Calculated properties

| Compound | System | Method | Remark | E_seg^FS (substitutional site in bulk Rh → most stable site on either fracture surface, negative = bound) [eV] |
|---|---|---|---|---|
| Rh (fcc) sigma-9 (114)[1-10] symmetric tilt boundary containing Mo | one segregated atom for every 1.23 nm² of boundary | r2SCAN | not checked against measurements; the host has moments that may be an artifact; the fracture surfaces are metastable | -0.47 |